We ran r²SCAN+rVV10 on Ba4LaSe5 in I4/mmm and found that its unscreened Drude plasma frequency ħω_p is 2.10 eV, its minimum principal-axis bare plasma energy ħω_p,min is 1.05 eV, its lowest plasmon frequency is 0.96 eV, its interband absorption onset energy is 1.04 eV, its transparency window width above the plasmon energy is 0.08 eV and its solar absorptance α_s (opaque) is 80 %.
When Pd₃Mg₂P₂ in C2/m is calculated with DFT-r2SCAN, the unscreened Drude plasma frequency ħω_p is 3.78 eV, the minimum principal-axis bare plasma energy ħω_p,min is 2.99 eV, the lowest plasmon frequency is 17.27 eV, the −ε_1/ε_2 at 633 nm is 0.05, the solar absorptance α_s (opaque) is 47 % and the light transmittance τ_v of a 10 nm layer is 34 %.
We ran DFT-r2SCAN on AlNiY in Pnma and found that its unscreened Drude plasma frequency ħω_p is 3.30 eV, its minimum principal-axis bare plasma energy ħω_p,min is 2.67 eV, its lowest plasmon frequency is 14.52 eV, its −ε_1/ε_2 at 633 nm is 0.04, its solar absorptance α_s (opaque) is 40 % and its light transmittance τ_v of a 10 nm layer is 22 %.
We ran DFT-r2SCAN on AlAu₃Ba₂Ge₄ in P4̄m2 and found that its unscreened Drude plasma frequency ħω_p is 4.14 eV, its minimum principal-axis bare plasma energy ħω_p,min is 2.30 eV, its lowest plasmon frequency is 12.17 eV, its solar absorptance α_s (opaque) is 43 %, its light transmittance τ_v of a 10 nm layer is 27 % and its width of the photon-energy range with hyperbolic dispersion is 0.00 eV.
When Al₃NiZr in P2₁/m is calculated with DFT-r2SCAN, the unscreened Drude plasma frequency ħω_p is 3.70 eV, the minimum principal-axis bare plasma energy ħω_p,min is 2.65 eV, the lowest plasmon frequency is 16.62 eV, the solar absorptance α_s (opaque) is 45 %, the light transmittance τ_v of a 10 nm layer is 22 % and the width of the photon-energy range with hyperbolic dispersion is 0.00 eV.
When AuPt₆W in P4/mmm is calculated with DFT-r2SCAN, the unscreened Drude plasma frequency ħω_p is 3.79 eV, the minimum principal-axis bare plasma energy ħω_p,min is 2.79 eV, the −ε_1/ε_2 at 633 nm is 0.22, the solar absorptance α_s (opaque) is 32 %, the light transmittance τ_v of a 10 nm layer is 10 % and the width of the photon-energy range with hyperbolic dispersion is 0.00 eV.
When Au₂Sr₃Sb₂ in C2/m is calculated with r²SCAN+rVV10, the unscreened Drude plasma frequency ħω_p is 3.13 eV, the minimum principal-axis bare plasma energy ħω_p,min is 1.50 eV, the lowest plasmon frequency is 12.04 eV, the solar absorptance α_s (opaque) is 58 %, the light transmittance τ_v of a 10 nm layer is 41 % and the width of the photon-energy range with hyperbolic dispersion is 0.57 eV.
When Cd₃Y in Cmcm is calculated with DFT-r2SCAN, the unscreened Drude plasma frequency ħω_p is 4.67 eV, the minimum principal-axis bare plasma energy ħω_p,min is 4.03 eV, the lowest plasmon frequency is 10.47 eV, the −ε_1/ε_2 at 633 nm is 0.56, the solar absorptance α_s (opaque) is 36 % and the light transmittance τ_v of a 10 nm layer is 31 %.